{"compound": "Zr4AlSnC2", "space_group": "P-6m2", "method": "r2SCAN", "unscreened plasma energy of free electrons [eV]": 3.94, "least unscreened plasma energy over polarisations [eV]": 2.90, "lowest plasmon [eV]": 16.36, "sunlight absorbed by an opaque piece [%]": 48, "daylight through a 10 nm film [%]": 30, "width of hyperbolic range [eV]": 0.00}